Computed values

HSE06 hybrid DFT predicts that an O vacancy with added S near the interface of amorphous Al2O3 on amorphous In3GaZn2O8 (0.4 Å into the amorphous In3GaZn2O8 from interface 1) (remark: one site in one model; shallow levels aren't counted; the passivant doesn't stay bonded at the defect; includes a wider rearrangement of the stack; a more oxidized form may be more stable; its depth differs with its charge) has a stable charge with the Fermi level at the VBM of amorphous In3GaZn2O8 of 6 e.